First-principles data

* Ti2MoCu in Fm-3m: GGA-PBEsol density of states within about 0.2 eV of the Fermi level 0.785 states/eV per atom, mean Fermi velocity 3.666 10⁵ m/s
* PtCoGeSi in P4mm: GGA-PBEsol volume 13.4 Å³/atom
* BaPt3B in P4mm: r²SCAN formation energy -0.54 eV/atom
* Cd3NbAu4 in P4/mmm: r²SCAN density of states within about 0.2 eV of the Fermi level 0.396 states/eV per atom, shear modulus (Hill average) 28.90 GPa, Young's modulus (Hill average) 80.37 GPa, elastic constant C11 149.0 GPa, elastic constant C12 106.1 GPa, elastic constant C13 111.5 GPa
* B2 HfRu in Pm-3m, +3% uniaxial strain along [111], other dimensions held: PET-MAD-S 1.6 (machine-learned potential) lowest optical phonon at the zone centre (negative if imaginary) 136.7 cm⁻¹
* Ti2WHf3 in P4/mmm: PBEsol+SOC density of states within about 0.2 eV of the Fermi level 1.882 states/eV per atom
* NiIn5 in I4/mcm, -0.75% isotropic strain within the (001) plane: GGA-PBEsol volume 21.3 Å³/atom
* Ba2PbMoO6 in I4/m: optB88-vdW (remark: doubtful: it includes the strain energy of another functional's geometry) formation energy -2.60 eV/atom
* FeCu3Ni3 in I4mm: PBEsol+DMFT largest lasting moment of a d shell in the paramagnet 2.136 μB, largest instantaneous moment of a d shell 2.533 μB
* MoCo3Si5 in P3m1: LDA (remark: doubtful: it includes the strain energy of another functional's geometry) formation energy -0.53 eV/atom
* CdPbHg4Se2Te4 in C2: r²SCAN calculated smallest direct gap 1.452 eV
* GeInSbTe4 in Cm, lattice parameters set to GeBiSbTe4 values: r2SCAN+rVV10 mean distance to the nearest neighbour 2.939 Å, mean distance from the In site to its 6 nearest neighbours 3.053 Å